DFT results

SnHfS2Se2 [C2] by DFT-PBEsol -> mean distance from the Hf site to its 4 nearest neighbours 2.555 Å